Compound	Case	Theory	d(Si–Si) at the TS (bond formed) [Å]	Transition-state interatomic distance of the Cl–Si bond made in the reaction [Å]	R(Si-Cl) in the transition-state geometry, bond broken [Å]	Lower bound on the imaginary frequency of the transition state [cm^-1]
otherwise H-covered Si(110)	reaction SiH3Cl(g) → SiH3* + Cl* (dissociative adsorption) at two top atoms that surface each other across a trough (bare Si and bare Si), 1.25 nm² cell	r2SCAN+rVV10	2.88	2.73	2.20	358